First-principles data

According to PBEsol on rescaled r2SCAN geometries, the V_Si–I complex in orthorhombic nickel monosilicide (NiSi) in Pnma, orthorhombic (I coordination: 6 Ni + 3 Si) (remark: not checked against measurements; the lowest interstitial has a host atom off its site, which may take a high barrier to reach; the small cell strains the interstitial, raising its energy) has a vacancy trapping energy of interstitial iodine neglecting zero-point energy (positive when trapping is favorable) of 4.58 eV and an E_b(I–vacancy) for interstitial I (positive = bound, incl. r²SCAN ZPE) of 4.58 eV.
At the r2SCAN+rVV10 on rescaled r2SCAN geometries level, the V_Ta–I complex in hexagonal tantalum nitride (TaN) in P-62m, hexagonal (lowest-energy Ta site, I coordinated by 3 N and 1 Ta) (remark: not checked against measurements; the small cell strains the interstitial, raising its energy; includes the vacancy's move to another kind of site) shows a vacancy trapping energy of interstitial iodine neglecting zero-point energy (positive when trapping is favorable) of 7.95 eV and an E_b(I–vacancy) for interstitial I (positive = bound, incl. r²SCAN ZPE) of 7.97 eV.